formula	symmetry	system	functional	remark	result
(101) face of alpha-cristobalite SiO<sub>2</sub> carrying 4.9 hydroxyls per square nanometre as single silanols	-	F atom (bonded to Nb; accepting an H bond from O; one of 4 alike) of intact adsorbed NbF5, coverage 0.61 per nm²	r2SCAN on r2SCAN+rVV10 geometries	-	ground-state Bader charge of F -0.67 e; Bader charge of F with the core hole (hole charge included) 0.03 e; core-hole-induced increase in the adsorbate's Bader electron count (overestimates CT) 0.08; max–min spread in initial-state F 1s chemical shifts among like atoms 0.11 eV
amorphous Si<sub>3</sub>N<sub>4</sub> surface with 4.3 NH<sub>2</sub> and 4.3 NH groups per nm²	-	F atom (bonded to W, and to Si of the surface) of intact adsorbed WF6, coverage 0.86 per nm²	r2SCAN on r2SCAN+rVV10 geometries	one small patch, and a learned potential made the glass; the surface is metastable, as it has a lower form; partly dissociated, with a bond stretched by over 18%	ground-state Bader charge of F -0.80 e; Bader charge of F with the core hole (hole charge included) -0.06 e; core-hole-induced increase in the adsorbate's Bader electron count (overestimates CT) 0.19
Ti	P6<sub>3</sub>/mmc	F interstitial, most stable site, F next to 6 Ti	r2SCAN	-	QTAIM atomic charge q(F) -0.91 e; Bader atomic volume of fluorine 8.7 Å3
HfZrO<sub>4</sub>	Pc	substitutional Mg impurity at the Hf site paired with a substitutional F impurity at the O site, polar orthorhombic phase, Hf and Zr in alternate (001) planes, charge -1, on the O site with 2 Hf at 2.04 to 2.13 Å and 1 Zr at 2.17 Å, atom: F with 1 Mg at 2.09 Å, 1 Hf at 2.25 Å, 1 Zr at 2.29 Å and 3 O at 2.52 to 2.68 Å, part of the defect	r2SCAN	-	ground-state Bader charge of F -0.83 e